Simulation summary

DFT (r2SCAN) predicts that an O atom (bonded to 2 In and 2 Zn; 2.97 Å from the defect) at an O vacancy holding one H (charge -1; as H on metal; the missing O was bonded to 1 In, 1 Ga and 1 Zn; nearest metals In at 1.8 Å, Zn at 1.9 Å, Ga at 2.1 Å, In at 2.7 Å and In at 3.5 Å) in InGaZnO4 in the amorphous state (remark: such values missed their lab check; a learned potential made the glass; it may ionize in a larger cell; metals trap two of the electrons, and in HSE06 such forms are almost never as stable as charge +1) has a ¹⁷O quadrupole coupling constant (C_Q) of -2.88 MHz and a quadrupolar asymmetry of 0.48.